## hydrogen interstitial (H_i) in a-In-Ga-Zn-O with In:Ga:Zn = 2:2:1, 168-atom model no. 2, E_F = E_CBM, chemical potential from ½H₂
HISS results
remark: a learned potential made the glass; the activation energy is too high, to judge by measurements
ΔE_f(min) + ΔE_m(long-range) for charge state +1: 0.71 eV

## gas-phase dissociative electron attachment e⁻ + Se(vinyl)2 → Se(vinyl) + C2H3⁻
B2GP-PLYP-D3(BJ)//ωB97X-D3(BJ) results
remark: not checked against measurements
thermodynamic threshold energy at 0 K: 2.43 eV

## clean tungsten (110) surface, reaction Hf(NMe2)4 → C8H23HfN4* + H* (by C-H scission; Hf(NMe2)4 = tetrakis(dimethylamido)hafnium) at a full inhibitor layer of acetylacetone (enol) (bound by Hacac → C5H7O2* + ½ H2; 2.7 per nm²), less one molecule per cell,, surface cell area 1.48 nm², p = 10 Pa
transition-state theory on optB88-vdW//r²SCAN+rVV10 results
remark: not checked against measurements; with estimated vibrations
activation energy for reaction out of the adsorbed state from the Arrhenius equation at 250 °C: 0.29 eV
log10 of the rate constant from the adsorbed state in s⁻¹ at 250 °C: 5.7
common logarithm of the rate coefficient for the reverse process (per second) at 250 °C: 5.0
log10 of the reactive sticking coefficient at 250 °C: -4.9

## the gas-phase dissociative ionization e⁻ + SnMe2Et → SnMeEt + CH3⁺ + 2 e⁻
r²SCAN-D4//ωB97X-D3(BJ) results
remark: not checked against measurements
thermodynamic threshold energy at 0 K: 11.78 eV

## cleavage of hydrogen from surface-bound CH₃CH₂CH₂C, with CH₃CH₂CHC and H both staying adsorbed, on θ-CuAl₂(001) terminated by aluminum
rev-vdW-DF2 results
remark: this method missed its lab check; the surface itself rearranges
activation energy (E_a) relative to the adsorbed reactant state: 1.15 eV

## Ag (Fm-3m), In-Rh pair (In on Ag's site and Rh on Ag's site), 108-site supercell, 4.13 Å apart, on lattice sites 4.11 Å apart, sharing 4 host neighbours
DFT-r2SCAN results
remark: this method missed its lab check on indium's pairs in Cu and Ag; may not be converged with the k-mesh
binding energy (positive for attraction): -0.036 eV

## Cl–As pair (neutral atoms, isolated), stationary As atom bombarded by Cl at the stated lab energy, classical treatment, repulsive wall only, lowest state found
scalar-relativistic r²SCAN results
remark: not checked against measurements
nuclear stopping cross-section S_n(E) at E = 147 eV: 236 eV Å²
nuclear stopping cross-section S_n(E) at E = 442 eV: 409 eV Å²
nuclear stopping cross-section S_n(E) at E = 1473 eV: 679 eV Å²
nuclear stopping cross-section S_n(E) at E = 4419 eV: 978 eV Å²

## gas-phase dissociation InH3(NMe3)⁻ (in loosely held pieces) → InH2(NMe3)⁻ + H
ωB97M-V//ωB97X-D3(BJ) results
remark: not checked against measurements; the ion is at best metastable; a dipole-bound anion wouldn't show in this basis
ΔE of dissociation at 0 K: 2.08 eV

## gas-phase oxidative-addition intermediate (reactants RhCl(CO) + Si₂H₆, product Rh(SiH₃)₂Cl(CO)), triplet PES, product bonds already made and reactant bonds still in place
r²SCAN-D4//ωB97X-D3(BJ) results
remark: not checked against measurements
H(298 K) − ΣH(free reactants, 298 K): -103.6 kJ/mol

## the reaction CH3O* → CH3* + O* on Ni(111)
rev-vdW-DF2 results
remark: this method missed its lab check
activation energy (E_a) relative to the adsorbed reactant state: 1.29 eV

## the gas-phase dissociative ionization e⁻ + BH2(OSiMe3) → BH(OSiMe3)⁺ + H + 2 e⁻
CCSD(T)//ωB97X-D3(BJ) results
remark: not checked against measurements
thermodynamic threshold energy at 0 K: 9.97 eV

## orthorhombic titanium monosilicide (No. 62), Si self-interstitial (Siᵢ)
PBEsol + transition-state theory with r²SCAN vibrations results
remark: the same calculation in r2SCAN missed its lab check on diffusion in compounds
log10 of the defect diffusion coefficient along the a axis in cm²/s at 300 °C: -7.9

## first transition state in SiGe hydrolysis in liquid water, modeled as Ge-Si bond breaking in the Ge(OH)₂F-SiH₃ cluster, 3 further explicit waters, in pure water, associative path; at this point: Ge-O forms and 2 H transfers
ωB97M-V/SMD//B3LYP-D4 results
Ge(central)–Si(leaving) Wiberg index: 0.90
IAO charge on the central Ge atom: 1.35 e
IAO partial charge of the leaving silicon atom: 0.40 e
Wiberg index for the partially formed Ge-O bond: 0.49

## the reaction CH3NH* → CH3N* + H* on Si-terminated Mo3Si(110)
harmonic transition-state theory on r²SCAN+rVV10//rev-vdW-DF2 results
remark: the same calculation in rev-vdW-DF2 missed its lab check on barriers
base-10 logarithm of the forward reaction rate constant in s⁻¹ at 200 °C: -0.4
base-10 logarithm of the forward reaction rate constant in s⁻¹ at 300 °C: 2.0
base-10 logarithm of the forward reaction rate constant in s⁻¹ at 400 °C: 3.7
log10(k_rev/s⁻¹) at 300 °C, per site at unit coverages: 4.5

## amorphous InGaZnO₄, O atom (bonded to 1 In, 2 Ga and 2 Zn; 3.04 Å from the defect) at interstitial H (charge -1; as H on metal; nearest metals Zn at 1.7 Å, Ga at 1.9 Å, In at 3.0 Å, In at 3.3 Å and Zn at 3.4 Å)
DFT-r2SCAN results
remark: such values missed their lab check; a learned potential made the glass; usually not the lowest form at this charge
¹⁷O quadrupole coupling C_Q (eQV_zz/h): 2.31 MHz
η (EFG): 0.38

## gas-phase reaction Si(CH3)3(N(CH3)2) + Si(OCH3)(OSiH3)3 → Si(CH3)3(OSi(OSiH3)3) + N(CH3)3, second reactant: a molecular model of a methoxy group; surface modeled: silica
PW6B95-D3(BJ)//ωB97X-D3(BJ) results
remark: not checked against measurements
ΔH of reaction at 298 K: -115.7 kJ/mol